{"compound": "Cu2SnTe3", "space_group": "#8", "system": "ordered Cm structure", "method": "DFT-HSE06", "remark": "doubtful: it includes the strain energy of another functional's geometry", "formation energy from the elements [eV/atom]": -0.19, "experiment": "Cu2SnTe3 (phase not stated): formation enthalpy = -118.7 kJ/mol (298 K, EMF)"}
{"compound": "CdMg7S6Se2", "space_group": "P3m1", "system": "+3% biaxial strain in the (0001) plane", "method": "DFT-PBEsol", "effective mass of electrons [m_0]": 0.24}